Calculated properties

Ir3MoSc4 [I4/mmm]; rev-vdW-DF2; volume per atom 16.8 Å³/atom
BaMgMnO4 [I4mm]; HSE06; maximum site-projected spin moment 2.876 μ_B